Calculated properties

ZnCo2Ti5Zr2 [No. 127] by r2SCAN meta-GGA => magnetization 0.044 T, spin polarization of the density of states at the Fermi level -8 %
NiMgSb [No. 62] by r2SCAN meta-GGA => unscreened Drude plasma frequency ħω_p 4.14 eV, lowest of the three principal unscreened plasma energies 3.85 eV, lowest plasmon energy 15.09 eV, αs (opaque sample) 51 %, daylight transmission at 10 nm thickness 29 %, energy width ΔE of the hyperbolic window 0.00 eV